formula  symmetry  case  functional  remark  result
oxygen vacancy, low-density amorphous InGaZnO$_{4}$, 5.24 g/cc  -  -  DFT-r2SCAN  a learned potential made the glass; not checked against measurements  standard deviation over samples of the long-range migration barrier from the deepest site (charge +2) 0.22 eV
production of OH⁻ plus SnF$_{3}$ by dissociative attachment of a free electron to vapor-phase SnF$_{3}$(OH)  -  -  ωB97M-V//ωB97X-D3(BJ)  not checked against measurements  thermochemical threshold energy at 0 K 1.90 eV
Ru(0001)-(2×2) with 0.25 ML of O in hcp sites  -  surface Ru atom (bonded to O and 9 Ru, and to N of the adsorbate; 0.9 Å below the adsorbate-free surface's top heavy atom) beside intact adsorbed ZrCp(NMe2)3, surface coverage 0.99 nm⁻²  r2SCAN ΔSCF on r2SCAN+rVV10 geometries  its lab check passed, but had no case like this  core-level Ru 3d5/2 binding energy (from the Fermi level, calibrated to one measured line) 280.14 eV; core-level Ru 3d5/2 binding-energy shift (relative to the substrate's own line) 0.15 eV; initial-state part of the Ru 3d5/2 shift (relative to the substrate's own line) 0.15 eV; final-state (screening) part of the Ru 3d5/2 shift (relative to the substrate's own line) 0.00 eV
atomic H adsorbed on hydroxylated anatase TiO2(001), with 4.7 terminal OH per nm²  -  coverage of 0.78 nm⁻²  r2SCAN+rVV10  not checked against measurements; a self-trapped state could be lower; the gap nearly closes, so it's sensitive to the cell and method; the real surface's reconstruction is left out  adsorption energy (negative if bound) -2.44 eV; adsorption energy (against half a free H2 molecule) -0.10 eV
the reaction Al(CH3CH(CH2)CH3)F2* → Al(CH3CH(CH2)CH3)F* + F* on Al-terminated Al3Ta(110)  -  -  RPBE//rev-vdW-DF2  -  activation barrier from the adsorbed reactant 0.68 eV; energy of the transition state relative to the gas-phase reactant -0.62 eV
the aqueous conversion of [Ni(NH3)3(H2O)3]²⁺ (octahedral, triplet) to [Ni(NH3)3(H2O)2]²⁺ (square pyramidal, triplet)  -  balanced by liquid water  r2SCAN-D4/SMD//B3LYP-D4 with no outer waters  not checked against measurements  standard Gibbs energy change at 25 °C 24.4 kJ/mol
gas-phase fragmentation of GeCl$_{3}$(NC$_{4}$H$_{8}$) into separated NC$_{4}$H$_{8}$⁺ (isomerized) and GeCl$_{3}$⁻ ions by inelastic electron scattering  -  ligand: pyrrolidino  PBE0-D3(BJ)//ωB97X-D3(BJ)  not checked against measurements  thermochemical threshold energy at 0 K 4.44 eV
aqueous C7H6O2  -  singlet, protonated at carboxyl O; ligand, in any protonation state: benzoate  ωB97M-V/SMD//B3LYP-D4 with no outer waters  -  intrinsic atomic orbital charge on the most negative donor atom -0.60 e; intrinsic atomic orbital charge on the most positive H 0.432 e
amorphous Al$_{2}$O$_{3}$ with a surface OH density of 7.2 nm⁻²  -  Cl atom (bonded to B; accepting an H bond from O; one of 3 alike) of intact adsorbed BCl3, surface coverage 0.90 nm⁻²  r2SCAN ΔSCF on r2SCAN+rVV10 geometries  not checked against measurements; one small patch, and a learned potential made the glass; the surface is metastable, as it has a lower form; a bond of the surface opens  core-level Cl 2p3/2 binding-energy shift (relative to Cl bonded to B in gaseous BCl3) -2.68 eV; initial-state part of the Cl 2p3/2 shift (relative to Cl bonded to B in gaseous BCl3) -1.70 eV; final-state (screening) part of the Cl 2p3/2 shift (relative to Cl bonded to B in gaseous BCl3) -0.98 eV
one Ga atom filling a single Si vacancy in the uppermost plane of the Co/Si-terminated CoSi (100) facet  -  -  BEEF-vdW on rescaled rev-vdW-DF2 geometries  the same calculation in rev-vdW-DF2 missed its lab check on pure metals  segregation energy (from the like site 4.4 Å deep, negative if this site is favored) -0.53 eV
elementary step *SiCl$_{2}$I$_{2}$ → *SiClI$_{2}$ + *Cl on tetragonal-phase MoSi$_{2}$(110) with mixed Mo/Si termination  -  -  harmonic transition-state theory on optB88-vdW//rev-vdW-DF2  the same calculation in rev-vdW-DF2 missed its lab check on barriers  log10 of the forward rate constant in s⁻¹ (200 °C) 9.6; log10 of the forward rate constant in s⁻¹ (300 °C) 10.2; log10 of the forward rate constant in s⁻¹ (400 °C) 10.5; log10 of the backward rate constant in s⁻¹ (300 °C, per site at unit coverages) 3.3; log10 of the reaction probability per collision from the gas (300 °C) 0.0
amorphous SiO$_{2}$ with 4.1 F per nm², with adsorbed HCl  -  molecular adsorbate, areal density 0.69 nm⁻²  HSE06-D3//r2SCAN+rVV10  not checked against measurements; one small patch, and a learned potential made the glass; the surface is metastable, as it has a lower form  adsorption energy (negative if bound) -0.31 eV
gaseous Si(allyl)Me2  -  name: (allyl)dimethylsilicon  ωB97M-V//ωB97X-D3(BJ)  not checked against measurements  adiabatic ionization energy 5.86 eV
Si(111) with a full layer of H, one on each top Si atom  -  etch step (*Si)GeI3 + I2(g) → *SiI + GeI4(g) (I2 breaking the last Ge-Si back bond), in-plane supercell area: 1.15 nm2  r2SCAN+rVV10  -  zero-point correction to the reaction energy (from the separated reactants to the separated products) 0.01 eV
clean Ge(100)-p(2×2) surface with asymmetric dimers  -  O atom (bonded to H and C) of intact adsorbed acetic acid, surface coverage 0.78 nm⁻²  HSE06 ΔSCF on r2SCAN+rVV10 geometries  not checked against measurements; less sure, as electrons probably drifted into a level that the hole pulls down  core-level O 1s binding-energy shift (relative to O bonded to H and C in gaseous AcOH) -1.24 eV
gaseous Te(NH2)(NEtMe)  -  name: amido(ethylmethylamido)tellurium  binary-encounter-Bethe (BEB) theory on Hartree-Fock orbitals with an ωB97M-V threshold  not checked against measurements  total electron-impact ionization cross section at 8 eV 0.00403 Å²; total electron-impact ionization cross section at 10 eV 0.735 Å²; total electron-impact ionization cross section at 12 eV 1.69 Å²; total electron-impact ionization cross section at 15 eV 3.56 Å²; total electron-impact ionization cross section at 20 eV 7.25 Å²; total electron-impact ionization cross section at 30 eV 12.6 Å²
alpha-calcium difluoride  -  B at the F position, dopant-favourable growth limit, (Δμ_B, Δμ_F) = (-0.58, -6.36) eV with respect to the elements  r2SCAN with HSE06 band edges  not checked against measurements  formation energy with Fermi level at valence band top (charge +2) -6.47 eV; formation energy with Fermi level at valence band top (charge +1) -0.48 eV; formation energy with Fermi level at valence band top (charge 0) 5.82 eV; formation energy with Fermi level at valence band top (charge -1) 12.72 eV; formation energy with Fermi level at valence band top (charge -2) 21.62 eV
extra Mg atom in FSG dielectric (SiOF) (7% F)  -  charge state +2, E$_{F}$ at midgap, averaged over the lowest-energy site of each cell  DFT-r2SCAN  not checked against measurements; the glass is a bond-switching model  solution energy (against bulk Mg) -0.04 eV; solution energy (against a free Mg atom) -1.75 eV
conversion of adsorbed MoO(NH$_{3}$)(OH) to adsorbed MoO(H$_{2}$O)(NH$_{2}$) on Mo/N-terminated β-Mo$_{2}$N(001)  -  -  rev-vdW-DF2  this method missed its lab check; only an estimate, as no saddle converged  activation barrier from the adsorbed reactant 1.37 eV
the gas-phase reaction Co(iPr-amd)2 + HF → CoF(iPr-amd) + HiPr-amd  -  iPr-amd: N,N'-diisopropylacetamidinato  PBE0-D3(BJ)  not checked against measurements  reaction enthalpy at 298 K 27.9 kJ/mol; reaction entropy at 298 K and 1 bar 66 J/(mol K)
gas-phase dissociative ionization e⁻ + MoO2Cl(OEt) → MoOCl(OEt) + O⁺ + 2 e⁻  -  -  ωB97M-V//ωB97X-D3(BJ)  not checked against measurements  thermochemical threshold energy at 0 K 19.82 eV
(0001) generalized stacking fault at a displacement of ½ × 1/3[1$\bar{1}$00] in random hcp Ru$_{0.5}$Re$_{0.5}$  -  neglecting segregation  PBEsol on r2SCAN geometries  not checked against measurements  generalized stacking fault energy 952 mJ/m²
gas-phase ion-pair formation e⁻ + Si(NMe2)(OEt) → Si(NMe2)⁺ + OEt⁻ + e⁻  -  -  PBE0-D3(BJ)//ωB97X-D3(BJ)  not checked against measurements  thermochemical threshold energy at 0 K 9.38 eV
cubic rocksalt (B1) GaN with zinc and titanium substituting 12.5% and 12.5% of the cations, respectively  -  no applied stress, one SQS realization with cell contents Ga$_{36}$Zn$_{6}$Ti$_{6}$N$_{48}$  r2SCAN+rVV10  -  effective coordination number of Ga 5.9; mean bond length of Ga 2.105 Å; effective coordination number of Ti 5.6; mean bond length of Ti 2.071 Å; effective coordination number of Zn 5.9; mean bond length of Zn 2.180 Å
carbon  Fd$\bar{3}$m  O on a lattice site, charge +1, spin 1/2, about C3v symmetry, nucleus: O with 3 C at 1.53 Å, part of the defect, 2.11 Å from the atom with the most spin  DFT-HSE06  -  isotropic ¹⁷O hyperfine coupling a -190 MHz; axial ¹⁷O hyperfine coupling b (A∥ = a + 2b) -11.0 MHz; quadrupole coupling eQVzz/h of ¹⁷O 13.0 MHz; field-gradient asymmetry η 0.00; net spin on the atom (in its Voronoi cell) 0.084 electrons; net s spin on the atom (in its PAW sphere) 0.019 electrons
isolated neutral K–Pt diatomic system  -  lowest-lying state found, central collision (b = 0), energy in the centre-of-mass frame  scalar-relativistic ωB97M-V  not checked against measurements; lacks spin-orbit coupling, which matters here  distance of closest approach (at 1 eV) 1.865 Å; distance of closest approach (at 3 eV) 1.750 Å; distance of closest approach (at 10 eV) 1.559 Å; distance of closest approach (at 30 eV) 1.343 Å; distance of closest approach (at 100 eV) 1.081 Å
gaseous MoCl3Br  -  name: bromotrichloromolybdenum  ωB97M-V//ωB97X-D3(BJ)  -  Mo 4d share of the orbital emptied by vertical ionization 59 %; Cl 3p share of the orbital emptied by vertical ionization 27 %; Br 4p share of the orbital emptied by vertical ionization 11 %; root-mean-square radius of the orbital emptied by vertical ionization 1.8 Å
amorphous In-Ga-Zn-O (In:Ga:Zn = 2:2:1)  -  Ga atom (bonded to 4 O at 1.80 to 1.85 Å), melt-quench model no. 2, without defects  LAK on r2SCAN geometries  such values missed their lab check; a learned potential made the glass  quadrupole coupling C_Q of ⁷¹Ga -15.1 MHz
cuprite (dicopper oxide)  -  Bi at the Cu position  r2SCAN with HSE06 band edges  -  highest stable charge 2 e; lowest stable charge -1 e
TMSDMA on the clean Cu(111) surface  -  molecular adsorbate, areal density 1.14 nm⁻²  RPA@PBEsol//r2SCAN+rVV10  not checked against measurements  adsorption energy (negative if bound) -0.46 eV
gaseous ZnMe(dmp)  -  name: (3-dimethylaminopropyl)(methyl)zinc  B2GP-PLYP-D3(BJ)//ωB97X-D3(BJ)  not checked against measurements  vertical ionization energy 8.15 eV; adiabatic ionization energy 7.12 eV
o-hafnium dioxide  Pca2$_{1}$  Ni$_\text{i}$ migration, path: the lowest for long-range travel along one line, charge +2  DFT-r2SCAN  the supercell may bias an open shell's anisotropy; not checked against measurements  slope of the migration barrier with tensile biaxial strain in the (001) plane 6 meV/%; slope of the migration barrier with tensile strain under uniaxial stress along [100] -7 meV/%